Computed values

Compound, Symmetry, System, Functional, Formation energy from the elements [eV atom⁻¹], observed
Zn₁₆Sn₈Si₈BiP₃₁, P1, -, r2SCAN meta-GGA, -0.30, -
Hg2Co12Si16O41Cl8, Cm, -, r²SCAN+U+rVV10, -2.28, -
ZnCl₂, I4̄2d, -, HSE06 hybrid DFT, -1.32, "formation enthalpy = -415.3 kJ/mol, or -1.435 eV/atom (α, 298 K)"
MgZn₂O₃, Immm, -, r2SCAN meta-GGA, -2.02, -
PtMoN₂, P6̄m2, -, r2SCAN meta-GGA, -0.23, -
AgIn₂₃Sb₈S₄₈, Pm, -, HSEsol, -0.53, -
coesite (SiO₂), C2/c, -, r²SCAN+rVV10, -3.05, formation enthalpy = -906 kJ/mol (coesite)
Sr₄YAlO₆Cl₂, Pmma, -, r²SCAN+rVV10, -3.26, -
Ba₃Al₂As₄, Pnma, -, r²SCAN+rVV10, -1.19, -
Ti3V5O16, Cm, -, r²SCAN+U, -2.65, -
ErAlO₃ perovskite, -, -, r²SCAN0, -3.77, -
RbNaGe₂O₅, P2₁/c, -, HSE06 hybrid DFT, -1.79, -
V₃O, C2/m, treated as non-magnetic, r2SCAN meta-GGA, -1.12, -
Zn2TiGeN4, I-4, -, r2SCAN meta-GGA, -0.67, -
pyrite-type CdSe₂, -, -, r²SCANh, -0.49, -
Ti₈N₇, C2/m, -, r2SCAN meta-GGA, -1.88, -
SmNi4P2, Pnnm, -, DFT-LDA, -0.90, -
MgSc₃Rh₄Te₄, P4̄3m, -, r²SCAN+rVV10, -1.05, -
SrCu₂O₄, Cmmm, -, HSE06 hybrid DFT, -1.23, -
Cs₂PtTe₃, P2₁/m, -, r²SCAN+rVV10, -0.88, -
La₂Zn₂O₂Te₂Se, I4̄m2, -, r2SCAN meta-GGA, -2.12, -
Sc₂NCl₂, P3̄m1, -, r²SCAN+rVV10, -2.34, -
Cs₂InGaSe₄, C2, -, r2SCAN meta-GGA, -1.14, -
Na2CaSiO4, P213, -, r2SCAN meta-GGA, -2.67, -